Task: estimate the r2SCAN result for Ga2Mn2Si (P-3m1).
Answer: total magnetic moment per atom 0.97 μB/atom